| Compound | Space group | System | Functional | Remark | Result |
|---|---|---|---|---|---|
| IrCl(NH2)⁻(g) → Ir(NH2)⁻(g) + Cl(g) | - | - | ωB97M-V//ωB97X-D3(BJ) | not checked against measurements | D(0 K) 5.25 eV |
| a-InZnO (In:Zn = 5:1) | - | In atom (bonded to 6 O; to 5 O without the defect; 3.80 Å from the defect) at an O vacancy holding two H (charge 0; as two H on metals; the missing O was bonded to 3 In; nearest metals In at 2.0 Å, In at 2.1 Å, In at 2.3 Å, In at 2.8 Å and In at 3.3 Å) | r2SCAN | such values missed their lab check, which had only other elements; a learned potential made the glass | ¹¹⁵In quadrupole coupling C_Q (eQV_zz/h) 255 MHz; asymmetry ηQ of the quadrupole coupling tensor 0.04 |
| α-Al2O3 | R-3c, rhombohedral | (V_O–Ga_Al) defect complex, charge 0, atom: O with 3 Al at 1.83 to 1.93 Å and 1 Ga at 2.17 Å, 2.2 Å from the defect | PBEsol ΔSCF on r²SCAN geometries | such values missed their lab check | O 1s BE shift vs. pristine crystal -0.49 eV |
| ZnGaInO4 | P2/m, monoclinic | vanadium substitutional on Ga, cation-ordered cell, M = 0 μB at charge +2, M = 1 μB at charge +1 | r2SCAN | this method missed its lab check | E(+/2+) - E_VBM 1.09 eV; E_CBM - E(+/2+) 0.70 eV |
| dissociation of GeBrI into GeI and Br in the gas phase | - | - | PBE0-D3(BJ)//ωB97X-D3(BJ) | not checked against measurements | dissociation energy at 0 K 3.39 eV |
| clean Si(001)-2×1 with rebonded SB steps | - | reaction SiCl2(g) → SiCl2* (addition to dangling bonds; the Si atom bridges the two sites) at two neighbouring rebonded atoms at a step's foot (bare Si and bare Si), 4.73 nm² cell | r²SCAN+rVV10 | a structure isn't fully relaxed; the steps were kept buckled, though a level form with spins is lower in some methods | d_Si–Si in the final state (FS), shorter of two bonds formed 2.40 Å; d(Si–Si) in the product, longer of two new bonds 2.41 Å |
| reaction 3 Al(CH3CH(CH2)CH3)3(g) + 1/2 [Cu(iPr-amd)]2(g) → CuAl2(s) + Al(CH3CH(CH2)CH3)2(iPr-amd)(g) + 7 CH3C(CH2)CH3(g) + 7/2 H2(g) | - | iPr-amd: N,N'-diisopropylacetamidinate | ωB97M-V with measured sublimation enthalpies and rev-vdW-DF2's formation energy of the solid | this method missed its lab check | ΔrH(298 K) 2.24 eV |
| breakdown of CH2CH already adsorbed on Co/Si-terminated CoSi(100) into CH2* and CH* | - | - | RPBE//rev-vdW-DF2 | not checked against measurements | ΔE of reaction with adsorbates at infinite separation 0.81 eV |